r2SCAN+rVV10 with HSE06 band edges run on Si(111) with an Ag2ZnSiS4(010) overlayer finished: valence band offset of the film with respect to the substrate = -1.57 eV, conduction band offset of the film with respect to the substrate = 0.292 eV